Calculated properties

rutile titanium(IV) oxide [No. 136], nearest-neighbor Mg(Ti)–Hᵢ pair, charge 0, spin 1/2, about C1 symmetry, nucleus: H with 1 O at 0.98 Å and 1 Ti at 2.37 Å, part of the defect, 3.3 Å from the atom with the most spin by r2SCAN on HSE06 geometries (remark: this charge is never the stable one) → ¹H isotropic hyperfine coupling constant 0.17 MHz, T(¹H) (A∥ = A_iso + 2T) 1.71 MHz, integrated spin magnetization in the atom's Voronoi volume 0.000 electrons
ferroelectric orthorhombic hafnium(IV) oxide, nearest-neighbor Sr(Hf)–Hᵢ pair, charge 0, spin 1/2, about C1 symmetry, nucleus: H with 1 O at 0.97 Å, 1 Sr at 2.41 Å and 1 Hf at 2.48 Å, part of the defect, 3.54 Å from the atom with the most spin by DD-PBE0 on HSE06 geometries (remark: this charge is never the stable one; the electron may be partly the host's own) → ¹H isotropic hyperfine coupling constant -0.01 MHz, T(¹H) (A∥ = A_iso + 2T) 1.26 MHz, integrated spin magnetization in the atom's Voronoi volume 0.000 electrons
wurtzite AlN [P63mc], Hf on Al's site next to interstitial H, charge -1, spin 1/2, about C1 symmetry, nucleus: H with 2 Al at 1.80 to 1.81 Å and 1 Hf at 1.86 Å, part of the defect, 1.86 Å from the atom with the most spin by DD-PBE0 on HSE06 geometries → ¹H isotropic hyperfine coupling constant -2.87 MHz, T(¹H) (A∥ = A_iso + 2T) 2.77 MHz, integrated spin magnetization in the atom's Voronoi volume 0.004 electrons
θ-aluminum(III) oxide, nearest-neighbor V(O)–Hᵢ pair, charge 0, spin 1/2, on the O site with 3 Al at a mean 1.79 Å, about Cs symmetry, nucleus: H with 3 Al at 1.72 to 1.93 Å, part of the defect, 1.91 Å from the atom with the most spin by r2SCAN on HSE06 geometries (remark: this charge is never the stable one) → ¹H isotropic hyperfine coupling constant 144 MHz, T(¹H) (A∥ = A_iso + 2T) 19.1 MHz, integrated spin magnetization in the atom's Voronoi volume 0.189 electrons
MgO [Fm-3m], F on O's site next to interstitial H, charge +1, spin 1/2, about C3v symmetry, nucleus: H with 4 Mg at 1.89 to 2.00 Å, 3 O at 1.92 to 1.93 Å and 1 F at 1.98 Å, part of the defect and with the most spin by r2SCAN on HSE06 geometries (remark: this charge is never the stable one) → ¹H isotropic hyperfine coupling constant 1145 MHz, T(¹H) (A∥ = A_iso + 2T) 0.72 MHz, integrated spin magnetization in the atom's Voronoi volume 0.496 electrons